First-principles data

Within r²SCAN, monoclinic Nb<sub>3</sub>CuO<sub>8</sub>(10-2) surface (P2<sub>1</sub>/c, monoclinic) (top layer O, then CuO) is found to have a direction-averaged surface stress (tensile positive) of -2.3 N/m.
triclinic V<sub>3</sub>CrSe<sub>6</sub>(2-11) surface (P-1, triclinic) (top layer 3 Se, then CrV<sub>3</sub>) was studied in r²SCAN, where its direction-averaged surface stress (tensile positive) equals 1.2 N/m.